Calculated properties

Q: What does transition-state theory on HSE06-D3(BJ)//r2SCAN+rVV10 give for the reaction Si-H* + MoOCl4 → Si-(MoOCl4·H)* on hydrogen-terminated 4H-SiC(0001) surface with one H bonded to each topmost Si (at a gas pressure of 10 Pa, in a 0.98 nm² simulation cell) (remark: r2SCAN+rVV10 missed its lab check on sticking probabilities; an electron probably moves on adsorption; on the hexagonally stacked one of this polytype's two terraces; the product can fall back, so it assumes a further step that takes 1 s)?
A: The log10 of the net turnover frequency in s⁻¹ at 150 °C, neglecting competing reactions is -11.9, the log10 of the net turnover frequency in s⁻¹ at 250 °C, neglecting competing reactions is -9.8, the log10 of the net turnover frequency in s⁻¹ at 350 °C, neglecting competing reactions is -8.4 and the log10 of the net turnover frequency in s⁻¹ at 450 °C, neglecting competing reactions is -8.3.